CH3NH3AsO2·H2O (space group P21), (001) surface, ending in H over O, from the bulk band edges | r2SCAN+rVV10 | E_vac − E_CBM 1.34 eV